Computed values

Calculations on HfCoZn3 (space group P21/m) with r2SCAN meta-GGA yield a mean atomic volume of 14.8 Å^3/atom.

Calculations on tetragonal Sr₂Sc₂Bi₂As (space group I4/mmm) with r2SCAN+rVV10 yield a mean Sr Bader volume of 23.1 Å³, a mean Sc Bader volume of 13.0 Å³, a mean Bi Bader volume of 57.1 Å³ and a mean As Bader volume of 30.9 Å³.

With r2SCAN meta-GGA, we obtain for TaNb3Ni2 (space group Fmm2) a mean Ta Bader volume of 17.1 Å³, a mean Nb Bader volume of 15.9 Å³ and a mean Ni Bader volume of 14.3 Å³.

Calculations on triclinic Sn₂Si₂O₇ (space group P1̄) with r2SCAN meta-GGA yield a DOS effective mass md* of the conduction band of 3.7 m₀, an electron effective density of states (Nc) at 300 K of 1.8e+20 cm⁻³, an energy offset of the second conduction band from the first of 0.04 eV, an effective mass of holes of 9.6 m₀, a density of states effective mass of holes of 9.7 m₀ and an effective DOS Nv (T = 300 K) of 7.6e+20 cm⁻³.